PBE+D3(BJ) gives ordered Zr0.5Ti0.5SeS [P-3m1] (m/n superlattice, m = 2, n = 2) an elastic constant C33 of 49.92 GPa, an elastic constant C44 of 16.18 GPa and a Poisson's ratio (Hill average) of 0.202.
rev-vdW-DF2 gives a sheet of lead monoselenide (bilayer, one layer rotated by 180°, Pb directly above Pb) (remark: doubtful) an electron affinity of 5.91 eV.
MEAM (force field) predicts that NiPd [P4/nmm] (m/n superlattice, m = 2, n = 2) has a volume of 13.0 Å³/atom.
PET-OMat-S+D3(BJ) (machine-learned potential) gives AlBNAs [P-6m2] a volume of 14.9 Å³/atom.